Calculated properties

Calculations on Ru substituting for Os at the I2 intrinsic stacking fault on (0001) in Os (No. 194) with DFT (r2SCAN) (remark: not checked against measurements) yield a segregation energy at the site closest to the fault plane (negative = bound) of -0.040 eV.